pristine tungsten (110) substrate, surface W atom (bonded to 10 W, and to Ru of the adsorbate; level with the adsorbate-free surface's top heavy atom; one of 2 alike) beside intact adsorbed RuCp2, at a coverage of 0.88/nm² by RPBE ΔSCF on r2SCAN+rVV10 geometries (remark: its lab check passed, but had no case like this; partly dissociated, with a bond stretched by over 18%) → E_B(W 4f7/2) (E_F = 0, calibrated to one experimental line) 31.25 eV, binding energy offset of the tungsten 4f7/2 photoemission peak from the substrate's own peak -0.14 eV
bare Ir(111), W atom (in Cl3W; bonded to 3 Cl, and to 4 Ir of the surface) of the adsorbed product of the step WCl4* → WCl3* + Cl* (earlier: WCl5 dissociates at its bond to Cl), coverage 0.98 per nm² by r2SCAN ΔSCF on r2SCAN+rVV10 geometries (remark: its lab check passed, but had no case like this; its calibration, in a metal, may not carry over; the product may have lower forms; less sure for a transition metal in a compound) → E_B(W 4f7/2) (E_F = 0, calibrated to one experimental line) 32.37 eV
pristine (001) facet of C54-type TiSi2, W atom (bonded to 4 N, and to 2 Si of the surface) of intact adsorbed W(NtBu)2(NMe2)2, at a coverage of 0.64/nm² by RPBE ΔSCF on r2SCAN+rVV10 geometries (remark: its lab check passed, but had no case like this; the thin slab distorts; the surface is metastable, as it has a lower form; partly dissociated, with a bond stretched by over 18%; its calibration, in a metal, may not carry over; a bond of the surface opens; less sure for a transition metal in a compound) → E_B(W 4f7/2) (E_F = 0, calibrated to one experimental line) 31.98 eV
(101) face of alpha-cristobalite SiO2 carrying 4.9 hydroxyls per square nanometre as single silanols, W atom (in F4HO2W; bonded to 4 F and O, and to O of the surface) of the adsorbed product of the step O-WF5* + H2O2 → O-WF4(OOH)* + HF (earlier: WF6 binds at O-H and loses F as HF), at a coverage of 0.61/nm² by PBEsol ΔSCF on r2SCAN+rVV10 geometries (remark: its lab check passed, but had no case like this; its calibration, in a metal, may not carry over; the product may have lower forms; less sure, as electrons probably drifted into a level that the hole pulls down; functionals disagree widely; less sure for a transition metal in a compound) → W 4f7/2 binding energy (referenced to the vacuum level of the adsorbate-free surface, calibrated to one measured line) 42.25 eV
hydroxylated (-111) surface of monoclinic ZrO2 with 4.5 bridging OH groups per nm², W atom (bonded to 6 C) of intact adsorbed W(CO)6, at a coverage of 0.75/nm² by PBEsol ΔSCF on r2SCAN+rVV10 geometries (remark: its lab check passed, but had no case like this; its calibration, in a metal, may not carry over; less sure for a transition metal in a compound) → W 4f7/2 binding energy (referenced to the vacuum level of the adsorbate-free surface, calibrated to one measured line) 37.37 eV
W(001)/orthorhombic Hf0.5Zr0.5O2/W(001) stack with 6.0 extra O atoms per nm², W atom (bonded to 1 N at 1.90 Å, 1 O at 1.94 Å and 5 W at 2.61 to 3.27 Å; bonded to the added N; in the electrode's outer plane that the polarization points towards) at interstitial N (in the electrode's outer plane that the polarization points towards) in a stack by r2SCAN ΔSCF (remark: atoms' shifts narrowly missed their lab check; one small model of the interface; the stack has a lower, rebuilt form; atoms move off their sites) → W 4f7/2 core-electron binding energy (CEBE) from the Fermi level, with one-line calibration to experiment 31.50 eV, W 4f binding energy shift with respect to the average peak position within the electrode without the defect 0.52 eV